First-principles data

With HSEsol, we obtain for Rb2HfI3Cl3 [Fmm2] (remark: doubtful: it includes the strain energy of another functional's geometry) a Rb2HfCl6–Rb2HfI6 mixing energy (Fm-3m endmembers as reference) of 12.24 meV per atom.